Simulation summary

tin silicide (SnSi₃) (Pmma) by PBEsol => formation energy per atom 0.09 eV atom⁻¹
α-Al2O3 (R-3c) by PBEsol+D3(BJ) (remark: doubtful: it includes the strain energy of another functional's geometry) => formation energy per atom -3.16 eV atom⁻¹ [measured: formation enthalpy = -1675.7 kJ/mol (corundum, single crystal, 298.15 K, combustion calorimetry)]